Calculations on Y6In2O [Fm-3m, #225] with PET-OMAD-S (machine-learned potential) yield a G_Hill of 35.70 GPa, a Hill-averaged Young's modulus of 90.25 GPa, a single-crystal elastic constant C11 of 101.7 GPa, a single-crystal elastic constant C12 of 44.79 GPa, a single-crystal elastic constant C44 of 41.54 GPa and a Poisson's ratio (Voigt–Reuss–Hill average) of 0.264.